compound & space group & theory & electronic DOS in a window of about ±0.4 eV centered on the Fermi energy [states/eV per atom] \\
\hline
orthorhombic ZrCuSn & Pnma & DFT-LDA & 0.473 \\